Calculated properties

When the coincidence interface of C54 TiSi2(001) with two sheets of graphene (matched at 1:4 surface cells, rotated by 0.1°, graphene strained by -2.8% and -3.4%, with a the shortest axis and c the longest) is calculated with RPBE+D4 (remark: the same calculation in r2SCAN missed its lab check; an idealized interface; the partner is strained, as a thick film wouldn't be; a lower structure may exist), the work of adhesion is 0.33 J/m² and the work of separation (each face keeping its interfacial atoms) is 0.52 J/m².
We ran rev-vdW-DF2 on the band of the symmetric Si-C stretch of CH3 bonded to Si (mixed with the motion of the slab's own bonds; one mode per cell) at the reacting site after the step O-H* + SiMe3(OEt) → O-SiMe3* + EtOH on amorphous SiO2 with 4.1 OH per nm² (1.5 nm² cell) (remark: not checked against measurements; one small patch, and a learned potential made the glass; the product may have lower forms; less sure, as it couples to atoms that were held) and found that its infrared intensity (per cell, field normal to the surface) is 5.8 km/mol.
We ran r²SCAN+rVV10//rev-vdW-DF2 on the reaction Ti(N(CH3)2)2(NH)* → Ti(HN(CH3)2)(N(CH3)2)N* on N/Ti-terminated TiN(100) (remark: this method puts whole depositions too far uphill) and found that its reaction energy (each species adsorbed separately) is 1.05 eV.
When CH2CC(ads) → CH2(ads) + C2(ads) on Mo(111) is calculated with optB88-vdW//rev-vdW-DF2 (remark: the same calculation in rev-vdW-DF2 missed its lab check), the activation barrier from the adsorbed reactant is 0.91 eV.
We ran transition-state theory on r²SCAN+rVV10 on MoCl5 adsorbed on a full inhibitor layer of butylsilane (bound by SiH3(nBu) + H* → SiC4H11* + H2; 2.7 per nm²) on a-Al2O3 (7.2 OH/nm²) (1.11 nm² supercell) (remark: not checked against measurements; one patch of a glass that a learned potential made; the slab has a lower form; with estimated vibrations) and found that its Arrhenius activation energy of molecular desorption (400 °C) is 0.95 eV, its log10 of the prefactor of molecular desorption in s⁻¹ (400 °C) is 18.6, its log10 of the rate constant of molecular desorption in s⁻¹ (250 °C) is 9.4, its log10 of the rate constant of molecular desorption in s⁻¹ (400 °C) is 11.4 and its log10 of the rate constant of molecular desorption in s⁻¹ (550 °C) is 12.7.
When Ti guest atoms at the symmetric (10-12)[1-210] tilt boundary of hcp Ru (areal solute density 1.46 atoms/nm²) is calculated with RPBE (remark: the same calculation in r2SCAN missed its lab check), the segregation energy from its most stable site in bulk Ru (negative if bound) (most stable site) is -0.37 eV.
When tetragonal (P42/nmc) ZrO2 with La on 6.25% of the cation sites and Nb on 6.25% of the cation sites (stress-free, one quasi-random Zr28La2Nb2O64 cell) is calculated with r²SCAN+rVV10 (remark: this method missed its lab check), the mean static permittivity (at fixed strain) is 44.9, the lowest principal static permittivity (at fixed strain) is 21.6, the middle principal static permittivity (at fixed strain) is 53.4 and the highest principal static permittivity (at fixed strain) is 59.9.
When an ordered monolayer of the thiol C12H26S (R-SH → RS* + ½ H2, R = dodecyl) on Cu(111) (clean surface) (4.55 molecules/nm², 1 per cell) is calculated with BEEF-vdW on rev-vdW-DF2 geometries (remark: this kind of calculation missed its lab check; without the metal adatoms that real thiolates bind; such changes were mostly too negative), the change in work function on coating is -0.93 eV.